- tetragonal NbPd5Ag2 [I4/mmm], Au_Pd (next to 4 Ag, 2 Nb and 6 Pd), substitution level 1/20: PBEsol (remark: doubtful: it relaxed to a cell whose proportions differ from the given one's by over 8%) N(E) within ~0.4 eV of E_F 0.496 states/eV per atom
- monoclinic Y2Ir3Si5 [C2/c]: optPBE-vdW N(E) within ~0.4 eV of E_F 0.366 states/eV per atom
- orthorhombic TiCo2Al(100) surface [Imm2], film 4.6 angstroms in thickness: PBEsol+SOC total magnetic moment per atom 0.27 μB per atom
- tetragonal Sc2Rh4Zn2B [I4/mmm]: PBEsol atomic volume 13.9 Å³/atom
- hexagonal Ti4AuGaC2 [P-6m2]: HSE06 (remark: doubtful: the average over energy may be far from the value at the Fermi level itself, and can even change the other way) N(E) within ~0.4 eV of E_F 0.428 states/eV per atom
- Ni3Al [P63/mmc], (10-10) surface, 8.7 Å film: HSE06 calculated band gap 0.00 eV; vs experiment: bulk Ni3Al (phase not stated): band gap 0 eV (metallic, no gap)
- orthorhombic HfTi2Cu4Si4 [Imm2]: PBEsol atomic volume 13.7 Å³/atom
- triclinic Si4As3NO2 [P1]: r²SCAN formation energy -0.93 eV/atom
- hexagonal YbPdPb(10-10) surface [P-62m], film 20.3 angstroms in thickness: HSE06 E_vac − E_F 3.32 eV
- Ba2Sr7 [P-3m1], neutral Sr vacancy (next to 3 Ba and 5 Sr), 36-atom cell: LDA N(E) within ~0.4 eV of E_F 1.139 states/eV per atom
- cubic perovskite BaSnO3, Ta_Ba, substitution level 1/7: r²SCAN (remark: doubtful: the result may have an error that comes from the set-up or the analysis) average of the 12 shortest interatomic distances from the doping site 2.748 Å
- monoclinic Sr2GaSbP(010) surface [P2_1/m], film 4.4 angstroms in thickness: HSE12 (remark: doubtful: this k-mesh is coarse for a metal) E_vac − E_CBM 3.29 eV
- orthorhombic NdIrInAl3Ga [Fmmm]: PBEsol (remark: not the ground state) total magnetic moment per atom 0.48 μB per atom
- Rh3Sn4 [R-3m]: OFR2 N(E) within ~0.4 eV of E_F 0.463 states/eV per atom
- Pd4Bi3 [I4/mmm], neutral Pd vacancy (14-fold site), 35-atom cell: r²SCAN N(E) within ~0.4 eV of E_F 0.370 states/eV per atom
- tetragonal NbPd2Al [P4/mmm]: PBEsol N(E) within ~0.4 eV of E_F 0.607 states/eV per atom